isolated cobalt adatom on the (110) surface of copper subjected to 3% tensile biaxial strain
functional: DFT-PBEsol
remark: the same calculation in r2SCAN+rVV10 missed its lab check on metal adatoms; the adatom is metastable, as it's lower once it enters or rearranges the surface
adsorption energy from the free atom (negative if bound): -4.149 eV

isolated gold adatom on the (111) surface of aluminum subjected to 1.5% tensile biaxial strain
functional: r2SCAN+rVV10
remark: this method missed its lab check on metal adatoms
adsorption energy from the free atom (negative if bound): -3.768 eV

a single Al adatom on monolayer 1T-SnS2
functional: rev-vdW-DF2
remark: the same calculation in r2SCAN+rVV10 missed its lab check on metal adatoms
adsorption energy from the free atom (negative if bound): -3.841 eV

single C adatom on monolayer MoTe2
functional: rev-vdW-DF2
remark: not checked against measurements; the adatom is metastable, as it's lower once it enters or rearranges the surface
adsorption energy from the free atom (negative if bound): -3.376 eV

isolated Al adatom on the bare TiC(100) surface
functional: RPBE
remark: the same calculation in r2SCAN+rVV10 missed its lab check on metal adatoms
adsorption energy from the free atom (negative if bound): -2.330 eV

a single Ir adatom on Nb(100)
functional: RPBE
remark: the same calculation in r2SCAN+rVV10 missed its lab check on metal adatoms
adsorption energy from the free atom (negative if bound): -7.880 eV

iron adatom on gold (100)
functional: r2SCAN+rVV10
remark: this method missed its lab check on metal adatoms
adsorption energy from the free atom (negative if bound): -3.787 eV

a single Mn adatom on Ir(111) under 1.5% of biaxial compression
functional: DFT-PBEsol
remark: the same calculation in r2SCAN+rVV10 missed its lab check on metal adatoms
adsorption energy from the free atom (negative if bound): -4.131 eV

single Ag adatom on θ-TaN(0001) where NH fills every position of the next N
functional: RPBE
remark: the same calculation in r2SCAN+rVV10 missed its lab check on metal adatoms; an idealized termination
adsorption energy from the free atom (negative if bound): -0.173 eV

phosphorus adatom on zirconium (0001)
functional: r2SCAN+rVV10
remark: not checked against measurements; the slab's magnetism may be an artefact
adsorption energy from the free atom (negative if bound): -5.770 eV

palladium adatom on molybdenum (100)
functional: DFT-PBEsol
remark: the same calculation in r2SCAN+rVV10 missed its lab check on metal adatoms
adsorption energy from the free atom (negative if bound): -5.047 eV